Computed values

formula & symmetry & theory & remark & result \\
\hline
orthorhombic EuNi3Al6 & Pmmn, no. 59 & PBE+U & - & unit-cell edge length a 4.080 Å; cell parameter along the b axis 7.033 Å; unit-cell parameter c 11.21 Å \\
chalcopyrite MgSiN2 & I-42d & DFT (r2SCAN) & doubtful: it includes the strain energy of another functional's geometry & ΔHf -1.34 eV per atom \\